Simulation summary

Within r2SCAN, Pt2CuZn4 in P2_1/c, No. 14 is found to have a Vzz at the Pt nucleus of -28.4 ×10²¹ V/m² and a η of the EFG at Pt of 0.07.
Within r2SCAN, Mg6PtGa in I4/mmm, No. 139 is found to have a Vzz at the Pt nucleus of -3.49 ×10²¹ V/m² and a η of the EFG at Pt of 0.00.
La4Pt2Cu5 in P2/m, No. 10 was studied in r2SCAN, where its Vzz at the Pt nucleus equals 30.6 ×10²¹ V/m² and its η of the EFG at Pt equals 0.62.
Within r2SCAN, La6PN4 in Cmcm is found to have a Vzz at the P nucleus of -2.24 ×10²¹ V/m² and a η of the EFG at P of 0.05.
Ca3AuGa3Ge2 in P-62m, No. 189 was studied in r2SCAN, where its Vzz at the Au nucleus equals -2.50 ×10²¹ V/m² and its η of the EFG at Au equals 0.00.
Ca2Ir2Ge in C2/c, No. 15 was studied in r2SCAN, where its Vzz at the Ir nucleus equals -25.6 ×10²¹ V/m² and its η of the EFG at Ir equals 0.58.
Within r2SCAN+rVV10, BaAu2S2 in I4_1/amd, No. 141 is found to have a Vzz at the Au nucleus of -51.2 ×10²¹ V/m² and a η of the EFG at Au of 0.27.
Mg3Pt12Si in P4/mmm, No. 123 was studied in r2SCAN, where its Vzz at the Si nucleus equals -0.27 ×10²¹ V/m².
Within r2SCAN, cubic Laves phase SrIr2 is found to have a Vzz at the Ir nucleus of -18.3 ×10²¹ V/m², a η of the EFG at Ir of 0.00, a magnitude of e²qQ/h at the Ir site of 360 MHz and a maximum iridium nuclear quadrupole resonance (NQR) frequency of 180 MHz.
BaPdPtBi2 in P2_1/m, No. 11 was studied in r2SCAN+rVV10, where its Vzz at the Pt nucleus equals 10.6 ×10²¹ V/m² and its η of the EFG at Pt equals 0.89.
Within r2SCAN, La2Ir3AuSb4 in P-4m2, No. 115 is found to have a Vzz at the Au nucleus of -9.79 ×10²¹ V/m² and a η of the EFG at Au of 0.00.
Within r2SCAN, PtCu2Zn4 in I4/mmm, No. 139 is found to have a Vzz at the Pt nucleus of 2.88 ×10²¹ V/m² and a η of the EFG at Pt of 0.00.
Within r2SCAN, RhIrPt2 in R3m, No. 160 is found to have a Vzz at the Ir nucleus of 4.35 ×10²¹ V/m², a η of the EFG at Ir of 0.00, a magnitude of e²qQ/h at the Ir site of 85.9 MHz and a maximum iridium nuclear quadrupole resonance (NQR) frequency of 43.0 MHz.
Within r2SCAN, VCrIrPt in Pmmm, No. 47 is found to have a Vzz at the Pt nucleus of 7.10 ×10²¹ V/m² and a η of the EFG at Pt of 0.22.
V4Ir2CN in P-3m1, No. 164 was studied in r2SCAN, where its Vzz at the Ir nucleus equals -15.0 ×10²¹ V/m², its η of the EFG at Ir equals 0.00, its magnitude of e²qQ/h at the Ir site equals 295 MHz and its maximum iridium nuclear quadrupole resonance (NQR) frequency equals 148 MHz.
Within r2SCAN, BaSrAuZn in Amm2, No. 38 is found to have a Vzz at the Au nucleus of -16.4 ×10²¹ V/m², a η of the EFG at Au of 0.30, a magnitude of e²qQ/h at the Au site of 217 MHz and a maximum gold nuclear quadrupole resonance (NQR) frequency of 110 MHz.
Within r2SCAN+rVV10, ordered Rb0.5Li0.5HgCl3 in R-3, No. 148 is found to have a Vzz at the Hg nucleus of 3.87 ×10²¹ V/m², a η of the EFG at Hg of 0.00, a magnitude of e²qQ/h at the Hg site of 36.2 MHz and a maximum mercury nuclear quadrupole resonance (NQR) frequency of 18.1 MHz.
Within r2SCAN, TiV2AuN in P4/mmm, No. 123 is found to have a Vzz at the Au nucleus of 1.73 ×10²¹ V/m², a η of the EFG at Au of 0.22, a magnitude of e²qQ/h at the Au site of 22.8 MHz and a maximum gold nuclear quadrupole resonance (NQR) frequency of 11.5 MHz.
Zr2PtAl3 in P6_3/mmc, No. 194 was studied in r2SCAN, where its Vzz at the Pt nucleus equals 9.80 ×10²¹ V/m² and its η of the EFG at Pt equals 0.11.
Rb4HgF6 in R-3c, No. 167 was studied in r2SCAN, where its Vzz at the Hg nucleus equals -0.047 ×10²¹ V/m², its η of the EFG at Hg equals 0.00, its magnitude of e²qQ/h at the Hg site equals 0.443 MHz and its maximum mercury nuclear quadrupole resonance (NQR) frequency equals 0.222 MHz.
Ca2YPt in P4mm was studied in r2SCAN, where its Vzz at the Pt nucleus equals -1.80 ×10²¹ V/m² and its η of the EFG at Pt equals 0.00.
Y2Pt2Ge in C2/c, No. 15 was studied in r2SCAN, where its Vzz at the Pt nucleus equals 34.5 ×10²¹ V/m² and its η of the EFG at Pt equals 0.33.
Within r2SCAN, Ba3OsO6 in P-1, No. 2 is found to have a Vzz at the Os nucleus of -17.3 ×10²¹ V/m², a η of the EFG at Os of 0.08, a magnitude of e²qQ/h at the Os site of 359 MHz and a maximum osmium nuclear quadrupole resonance (NQR) frequency of 180 MHz.
La4Mg3Co in P4/mmm, No. 123 was studied in r2SCAN, where its Vzz at the Co nucleus equals -1.21 ×10²¹ V/m², its η of the EFG at Co equals 0.00, its magnitude of e²qQ/h at the Co site equals 12.2 MHz and its maximum cobalt nuclear quadrupole resonance (NQR) frequency equals 2.62 MHz.